DFT results

1. Y2GaN3 (space group P3m1): DFT (LDA) computed bandgap 0.5 eV